| crystal | symmetry | system | theory | remark | result |
|---|---|---|---|---|---|
| TiBiSe₂ | P-6m2, hexagonal | V_Bi× defect, 36-atom cell | HSE06 hybrid DFT | - | largest on-site spin moment 0.771 Bohr magnetons |
| Pt4Pd7Ni | P-3m1 | Co substituting for Pd (site 3 of 4), 14.3% Co | PBEsol+DMFT | - | highest long-lived on-site d-electron moment in the paramagnetic (PM) phase 1.530 Bohr magnetons; max. d-shell μ_inst 1.914 Bohr magnetons |
| Zr6IrTe2 | P31m | Hf substituting for Zr (14-fold site), 1 in 18 | r2SCAN meta-GGA | - | density of states within about 0.4 eV of the Fermi energy 0.627 states/eV per atom |
| Cs₂AuAs | Cmcm, orthorhombic | V_Au× defect, 32-atom cell | r2SCAN meta-GGA | doubtful: the moment doesn't fit the electron count, so bands are partly filled on this k-mesh | total spin magnetic moment of the cell 0.756 Bohr magnetons; largest on-site spin moment 0.133 Bohr magnetons |
| BeTl₂SiTe₄ | I-42m, tetragonal | (100) surface plane, 12.5 Å film | HSE06 hybrid DFT | - | E_vac − E_VBM 5.78 eV |
| Pt₂NiCu₅ | Pbam, orthorhombic | V_Cu× defect (site 2 of 3), 32-atom cell | r2SCAN meta-GGA | - | mean outward NN displacement Δr around the defect -0.025 Å; largest displacement of a host atom 0.080 Å |
| Au₂AgZn | P4/mmm, tetragonal | Nᵢ× defect, 32-atom cell, from the pure elements | r2SCAN+SOC | doubtful: it includes the strain energy of another functional's geometry | formation energy 2.79 eV |
| GaAl₅P₃As₃ | Pm, monoclinic | V_As× defect (site 1 of 3), 24-atom cell | HSE06 hybrid DFT | doubtful | calculated maximum gap around the Fermi energy 0.684 eV; total spin magnetic moment of the cell 0.500 Bohr magnetons; largest on-site spin moment 0.052 Bohr magnetons |
| Rb2PdH2 | I4/mmm | (001) surface, 19.0 Å film | AM05 | - | electron affinity χ 0.40 eV |
| MgTl2SiTe4 | I-42m | - | HSE06 hybrid DFT | - | me* 0.40 m₀ |
| BiGaO₃ | Pnma, orthorhombic | - | DFT-LDA | - | calculated maximum gap around the Fermi energy 2.876 eV; calculated occupied-unoccupied gap 2.876 eV |
| Mg₃Zn₈Ga | Cm, monoclinic | V_Zn× defect (site 2 of 4), 36-atom cell | r2SCAN meta-GGA | - | density of states within about 0.4 eV of the Fermi energy 0.279 states/eV per atom |
| TiS₂I₂ | - | Cl_S defect (site 1 of 2) in a sheet, 1 in 12 | HSE12 | - | total spin magnetic moment of the cell 1 Bohr magnetons |
| TaMoN | P4/nmm, tetragonal | Na_Mo defect, 1 in 8 | WC | - | density of states within about 0.4 eV of the Fermi energy 0.364 states/eV per atom |
| Sr2UNiO6 | Fm-3m | - | LDA+U | - | largest on-site spin moment 1.669 Bohr magnetons |
| WMo₃Se₆Te₂ | Imm2, orthorhombic | W_Se× defect (site 1 of 3), 24-atom cell | HSE06 hybrid DFT | - | total spin magnetic moment of the cell 2 Bohr magnetons; largest on-site spin moment 1.424 Bohr magnetons |
| Mg₂CdZnO₄ | Cmmm, orthorhombic | - | r2SCAN meta-GGA | - | me* 0.23 m₀ |
| Cu2CoGeS4 | I-42m | Cd substituting for Cu, 1 in 8 | r2SCAN+rVV10 | not the ground state | total spin magnetic moment of the cell 11 Bohr magnetons; largest on-site spin moment 2.200 Bohr magnetons |
| Ti₃TaAl₂C₂ | P3m1, trigonal | (11-20) surface plane, 4.6 Å film | r2SCAN meta-GGA | - | calculated bandgap energy 0.00 eV |
| Rh₂ZnIn₅ | P4₂/m, tetragonal | - | PET-OMAD-S (machine-learned potential) | without LO-TO splitting | highest phonon wavenumber at q = 0 (without LO–TO splitting) 250 1/cm |
| K₄Cu₂AsSb | Amm2, orthorhombic | - | r2SCAN meta-GGA | - | average volume per atom 30.1 Å^3/atom |
| Sc₃Pd₂In₃ | P-62m, hexagonal | V_Pd× defect, 24-atom cell, from the pure elements | MACE-MPA-0 (machine-learned potential) | - | formation energy 2.05 eV |
| Hf2Ti3Al2C3 | R-3m | Ta substituting for Ti (3-fold site), 1 in 12 | SevenNet-l3i5 (machine-learned potential) | - | substitution energy E_sub 0.28 eV |
| Y₄N₂Br₃Cl₃ | Cm, monoclinic | - | r2SCAN meta-GGA | - | E_form -2.35 eV/atom |